First-principles data

r2SCAN+rVV10 run on TiNbSe4 in #12 finished: energy of formation = -1.13 eV per atom
r²SCAN run on Zr3NbCu2 in #123 finished: energy of formation = -0.03 eV per atom